At the r²SCAN level, monoclinic ordered ZrTe₀.₅Se₀.₅ in P2₁/c (2/2 superlattice) shows a mean distance from Te to its 6 nearest neighbours of 2.952 Å and a mean distance from Se to its 6 nearest neighbours of 2.825 Å.